Calculated properties

[AM05] hcp Ti: density of states within about 0.4 eV of the Fermi energy = 1.195 states/eV per atom